Computed values

r²SCAN predicts that Sc$_{2}$Ga (I4/mmm) has a resistivity times mean free path, ρλ (in the basal plane) of 12.62 10⁻¹⁶ Ω m².
r²SCAN gives TaAl (P4/nmm) a resistivity times mean free path, ρλ (in the basal plane) of 9.960 10⁻¹⁶ Ω m² and a resistivity times mean free path, ρλ (along c) of 12.93 10⁻¹⁶ Ω m².
GGA-PBEsol predicts that ZrHfMo (I4mm) (on the lattice of ZrNbMo) has a resistivity times mean free path, ρλ (in the basal plane) of 5.612 10⁻¹⁶ Ω m² and a resistivity times mean free path, ρλ (along c) of 9.632 10⁻¹⁶ Ω m².
r²SCAN gives TaPdCu (P$\bar{6}$m2) a resistivity times mean free path, ρλ (in the basal plane) of 9.175 10⁻¹⁶ Ω m² and a resistivity times mean free path, ρλ (along c) of 6.631 10⁻¹⁶ Ω m².
LDA gives hcp Ag (P6$_{3}$/mmc) a resistivity times mean free path, ρλ (in the basal plane) of 7.823 10⁻¹⁶ Ω m² and a resistivity times mean free path, ρλ (along c) of 8.453 10⁻¹⁶ Ω m².
r²SCAN gives V$_{2}$Sn (I4/mmm) a resistivity times mean free path, ρλ (in the basal plane) of 13.19 10⁻¹⁶ Ω m² and a resistivity times mean free path, ρλ (along c) of 12.83 10⁻¹⁶ Ω m².
r²SCAN predicts that TaRuRhAl (I-4m2) has a resistivity times mean free path, ρλ (in the basal plane) of 154.4 10⁻¹⁶ Ω m² and a resistivity times mean free path, ρλ (along c) of 5.686 10⁻¹⁶ Ω m².
r²SCAN predicts that TaAuAl (I4mm) has a resistivity times mean free path, ρλ (in the basal plane) of 10.71 10⁻¹⁶ Ω m² and a resistivity times mean free path, ρλ (along c) of 22.93 10⁻¹⁶ Ω m².
GGA-PBEsol gives ZnZr$_{2}$N (R3m) (on the lattice of MgZr2N) a resistivity times mean free path, ρλ (in the basal plane) of 12.60 10⁻¹⁶ Ω m² and a resistivity times mean free path, ρλ (along c) of 14.66 10⁻¹⁶ Ω m².
r²SCAN predicts that Sc$_{2}$AgZn (P4/mmm) has a resistivity times mean free path, ρλ (in the basal plane) of 11.76 10⁻¹⁶ Ω m² and a resistivity times mean free path, ρλ (along c) of 21.68 10⁻¹⁶ Ω m².
GGA-PBEsol predicts that Nb2GaC (R-3m) has a resistivity times mean free path, ρλ (in the basal plane) of 11.72 10⁻¹⁶ Ω m², a resistivity times mean free path, ρλ (along c) of 12.03 10⁻¹⁶ Ω m² and an energy relative to the R3m structure of 76.24 meV/atom.
GGA-PBEsol gives MgRuAs (P4/nmm) a resistivity times mean free path, ρλ (in the basal plane) of 10.49 10⁻¹⁶ Ω m², a resistivity times mean free path, ρλ (along c) of 28.53 10⁻¹⁶ Ω m², a Poisson's ratio (Hill average) of 0.330, a longitudinal speed of sound in a polycrystal of 5.022 km/s, a transverse speed of sound in a polycrystal of 2.531 km/s and an elastic Debye temperature of 329.3 K.